DFT results

1. α-quartz SiO₂, Zr dopant on a Si site, charge -1, spin 1/2, about C2 symmetry, nucleus: O with 2 Si at 1.61 to 1.63 Å, 3.42 Å from the atom with the most spin, mean of 2 alike: PBEsol on HSE06 geometries (remark: a lower, rearranged state exists) isotropic ¹⁷O hyperfine coupling a -11.8 MHz, axial ¹⁷O hyperfine coupling b (A∥ = a + 2b) -0.41 MHz, quadrupole coupling eQVzz/h of ¹⁷O -5.04 MHz, net spin on the atom (in its Voronoi cell) 0.009 electrons
2. monoclinic HfO₂, Mo dopant on a Hf site, charge -2, spin 1, about C1 symmetry, nucleus: O with 3 Hf at 2.07 to 2.12 Å, 2.65 Å from the atom with the most spin: DD-PBE0 on HSE06 geometries (remark: this charge is never the stable one) isotropic ¹⁷O hyperfine coupling a -19.7 MHz, axial ¹⁷O hyperfine coupling b (A∥ = a + 2b) -2.82 MHz, quadrupole coupling eQVzz/h of ¹⁷O 1.53 MHz, net spin on the atom (in its Voronoi cell) 0.052 electrons